Computed values

crystal, theory, remark, result
amorphous Ge38Te62, r²SCAN+rVV10, a learned potential made the glass, harmonic heat capacity (100 K) 0.185 J/(g K); harmonic heat capacity (150 K) 0.208 J/(g K); harmonic heat capacity (200 K) 0.219 J/(g K); harmonic heat capacity (250 K) 0.224 J/(g K); harmonic heat capacity (300 K) 0.227 J/(g K); harmonic heat capacity (400 K) 0.230 J/(g K)
amorphous Si56Ca44 oxynitride with 31% N, r²SCAN+rVV10, a learned potential made the glass, harmonic heat capacity (100 K) 0.267 J/(g K); harmonic heat capacity (150 K) 0.420 J/(g K); harmonic heat capacity (200 K) 0.542 J/(g K); harmonic heat capacity (250 K) 0.639 J/(g K); harmonic heat capacity (300 K) 0.717 J/(g K); harmonic heat capacity (400 K) 0.828 J/(g K)
amorphous silicon titanium zirconium oxide (Si0.5Ti0.25Zr0.25O2), r²SCAN+rVV10, a learned potential made the glass, harmonic heat capacity (500 K) 0.770 J/(g K); harmonic heat capacity (600 K) 0.810 J/(g K)
amorphous Sb–Se (34 at.% Sb and 66 at.% Se), r²SCAN+rVV10, a learned potential made the glass, harmonic heat capacity (100 K) 0.205 J/(g K); harmonic heat capacity (150 K) 0.234 J/(g K); harmonic heat capacity (200 K) 0.247 J/(g K); harmonic heat capacity (250 K) 0.254 J/(g K); harmonic heat capacity (300 K) 0.257 J/(g K); harmonic heat capacity (400 K) 0.261 J/(g K)
amorphous Al76Mg24 oxide, r²SCAN+rVV10, a learned potential made the glass, harmonic heat capacity (100 K) 0.240 J/(g K); harmonic heat capacity (150 K) 0.421 J/(g K); harmonic heat capacity (200 K) 0.579 J/(g K); harmonic heat capacity (250 K) 0.708 J/(g K); harmonic heat capacity (300 K) 0.808 J/(g K); harmonic heat capacity (400 K) 0.947 J/(g K)
amorphous TaSiHfOx (Ta:Si:Hf = 58:25:17), r²SCAN+rVV10, a learned potential made the glass, harmonic heat capacity (500 K) 0.394 J/(g K); harmonic heat capacity (600 K) 0.411 J/(g K)
amorphous ZnHfMgOx (Zn:Hf:Mg = 50:25:25), r²SCAN+rVV10, a learned potential made the glass, harmonic heat capacity (100 K) 0.184 J/(g K); harmonic heat capacity (150 K) 0.272 J/(g K); harmonic heat capacity (200 K) 0.339 J/(g K); harmonic heat capacity (250 K) 0.388 J/(g K); harmonic heat capacity (300 K) 0.424 J/(g K); harmonic heat capacity (400 K) 0.467 J/(g K)
"amorphous Sb–Te–Se (36 at.% Sb, 38 at.% Te and 26 at.% Se)", r²SCAN+rVV10, a learned potential made the glass, harmonic heat capacity (500 K) 0.219 J/(g K); harmonic heat capacity (600 K) 0.220 J/(g K)
"amorphous Sn–Te–S (7 at.% Sn, 62 at.% Te and 31 at.% S)", r²SCAN+rVV10, a learned potential made the glass, harmonic heat capacity (500 K) 0.252 J/(g K); harmonic heat capacity (600 K) 0.253 J/(g K)
"amorphous Hf-Zr-Al-O-N (cation ratio Hf:Zr:Al = 46:36:18, N/(N+O) = 0.13)", r²SCAN+rVV10, a learned potential made the glass, harmonic heat capacity (500 K) 0.416 J/(g K); harmonic heat capacity (600 K) 0.431 J/(g K)
amorphous InSiOx (In:Si = 75:25), r²SCAN+rVV10, a learned potential made the glass, harmonic heat capacity (500 K) 0.481 J/(g K); harmonic heat capacity (600 K) 0.499 J/(g K)
"amorphous Si-Ca-O-N (cation ratio Si:Ca = 81:19, N/(N+O) = 0.38)", r²SCAN+rVV10, a learned potential made the glass; the cells have voids, harmonic heat capacity (500 K) 0.935 J/(g K); harmonic heat capacity (600 K) 0.995 J/(g K)
"amorphous Ge–Te–Se–S (21 at.% Ge, 12 at.% Te, 47 at.% Se and 20 at.% S)", r²SCAN+rVV10, a learned potential made the glass, harmonic heat capacity (100 K) 0.219 J/(g K); harmonic heat capacity (150 K) 0.265 J/(g K); harmonic heat capacity (200 K) 0.290 J/(g K); harmonic heat capacity (250 K) 0.305 J/(g K); harmonic heat capacity (300 K) 0.314 J/(g K); harmonic heat capacity (400 K) 0.323 J/(g K)
amorphous Si72Ca17Y11 oxynitride with 59% N, r²SCAN+rVV10, a learned potential made the glass, harmonic heat capacity (500 K) 0.833 J/(g K); harmonic heat capacity (600 K) 0.884 J/(g K)
amorphous NbTiTaOx (Nb:Ti:Ta = 57:37:6), r²SCAN+rVV10, a learned potential made the glass, harmonic heat capacity (500 K) 0.613 J/(g K); harmonic heat capacity (600 K) 0.636 J/(g K)
amorphous Ge17Si15As8Se60, r²SCAN+rVV10, a learned potential made the glass, harmonic heat capacity (500 K) 0.345 J/(g K); harmonic heat capacity (600 K) 0.349 J/(g K)
amorphous As40Ge11Te49, r²SCAN+rVV10, a learned potential made the glass, harmonic heat capacity (500 K) 0.245 J/(g K); harmonic heat capacity (600 K) 0.246 J/(g K)
amorphous AlHfTaOx (Al:Hf:Ta = 54:32:14), r²SCAN+rVV10, a learned potential made the glass, harmonic heat capacity (100 K) 0.139 J/(g K); harmonic heat capacity (150 K) 0.221 J/(g K); harmonic heat capacity (200 K) 0.289 J/(g K); harmonic heat capacity (250 K) 0.344 J/(g K); harmonic heat capacity (300 K) 0.386 J/(g K); harmonic heat capacity (400 K) 0.442 J/(g K)
amorphous SnMgSiOx (Sn:Mg:Si = 59:21:20), r²SCAN+rVV10, a learned potential made the glass, harmonic heat capacity (500 K) 0.551 J/(g K); harmonic heat capacity (600 K) 0.573 J/(g K)
amorphous TaHfSiOx (Ta:Hf:Si = 57:36:7), r²SCAN+rVV10, a learned potential made the glass, harmonic heat capacity (100 K) 0.127 J/(g K); harmonic heat capacity (150 K) 0.186 J/(g K); harmonic heat capacity (200 K) 0.232 J/(g K); harmonic heat capacity (250 K) 0.266 J/(g K); harmonic heat capacity (300 K) 0.293 J/(g K); harmonic heat capacity (400 K) 0.328 J/(g K)
amorphous Ge–Se (36 at.% Ge and 64 at.% Se), r²SCAN+rVV10, a learned potential made the glass, harmonic heat capacity (100 K) 0.217 J/(g K); harmonic heat capacity (150 K) 0.263 J/(g K); harmonic heat capacity (200 K) 0.286 J/(g K); harmonic heat capacity (250 K) 0.299 J/(g K); harmonic heat capacity (300 K) 0.306 J/(g K); harmonic heat capacity (400 K) 0.314 J/(g K)
amorphous SiLaTiOx (Si:La:Ti = 67:19:14), r²SCAN+rVV10, a learned potential made the glass, harmonic heat capacity (100 K) 0.231 J/(g K); harmonic heat capacity (150 K) 0.345 J/(g K); harmonic heat capacity (200 K) 0.437 J/(g K); harmonic heat capacity (250 K) 0.512 J/(g K); harmonic heat capacity (300 K) 0.573 J/(g K); harmonic heat capacity (400 K) 0.664 J/(g K)
"amorphous As–Sb–Se (19 at.% As, 31 at.% Sb and 50 at.% Se)", r²SCAN+rVV10, a learned potential made the glass, harmonic heat capacity (500 K) 0.269 J/(g K); harmonic heat capacity (600 K) 0.270 J/(g K)
amorphous Na2O-doped SiO2 (22.4 mol% Na2O), r²SCAN+rVV10, a learned potential made the glass, harmonic heat capacity (100 K) 0.341 J/(g K); harmonic heat capacity (150 K) 0.502 J/(g K); harmonic heat capacity (200 K) 0.627 J/(g K); harmonic heat capacity (250 K) 0.727 J/(g K); harmonic heat capacity (300 K) 0.808 J/(g K); harmonic heat capacity (400 K) 0.930 J/(g K)
"amorphous Fe–Si–B–P (57 at.% Fe, 20 at.% Si, 5 at.% B and 18 at.% P)", r2SCAN meta-GGA, a learned potential made the glass, harmonic heat capacity (100 K) 0.247 J/(g K); harmonic heat capacity (150 K) 0.361 J/(g K); harmonic heat capacity (200 K) 0.430 J/(g K); harmonic heat capacity (250 K) 0.472 J/(g K); harmonic heat capacity (300 K) 0.498 J/(g K); harmonic heat capacity (400 K) 0.528 J/(g K)
"amorphous Ge–P–Se–S (21 at.% Ge, 6 at.% P, 65 at.% Se and 8 at.% S)", r²SCAN+rVV10, a learned potential made the glass, harmonic heat capacity (100 K) 0.225 J/(g K); harmonic heat capacity (150 K) 0.275 J/(g K); harmonic heat capacity (200 K) 0.302 J/(g K); harmonic heat capacity (250 K) 0.317 J/(g K); harmonic heat capacity (300 K) 0.327 J/(g K); harmonic heat capacity (400 K) 0.337 J/(g K)
amorphous TaYHfOx (Ta:Y:Hf = 58:37:5), r²SCAN+rVV10, a learned potential made the glass, harmonic heat capacity (500 K) 0.381 J/(g K); harmonic heat capacity (600 K) 0.394 J/(g K)
amorphous Fe–P (88 at.% Fe and 12 at.% P), r2SCAN meta-GGA, a learned potential made the glass; some cells are partly ordered, harmonic heat capacity (500 K) 0.455 J/(g K); harmonic heat capacity (600 K) 0.460 J/(g K)
"amorphous Sn–Ge–As–Te (15 at.% Sn, 35 at.% Ge, 15 at.% As and 35 at.% Te)", r²SCAN+rVV10, a learned potential made the glass, harmonic heat capacity (100 K) 0.193 J/(g K); harmonic heat capacity (150 K) 0.221 J/(g K); harmonic heat capacity (200 K) 0.233 J/(g K); harmonic heat capacity (250 K) 0.239 J/(g K); harmonic heat capacity (300 K) 0.243 J/(g K); harmonic heat capacity (400 K) 0.247 J/(g K)
amorphous Co74B26, r2SCAN meta-GGA, a learned potential made the glass, harmonic heat capacity (500 K) 0.501 J/(g K); harmonic heat capacity (600 K) 0.512 J/(g K)
"amorphous Si-Al-O-N (cation ratio Si:Al = 76:24, N/(N+O) = 0.18)", r²SCAN+rVV10, a learned potential made the glass, harmonic heat capacity (100 K) 0.237 J/(g K); harmonic heat capacity (150 K) 0.394 J/(g K); harmonic heat capacity (200 K) 0.529 J/(g K); harmonic heat capacity (250 K) 0.643 J/(g K); harmonic heat capacity (300 K) 0.738 J/(g K); harmonic heat capacity (400 K) 0.881 J/(g K)
"amorphous Si-Mg-O-N (cation ratio Si:Mg = 62:38, N/(N+O) = 0.55)", r²SCAN+rVV10, a learned potential made the glass, harmonic heat capacity (500 K) 1.00 J/(g K); harmonic heat capacity (600 K) 1.06 J/(g K)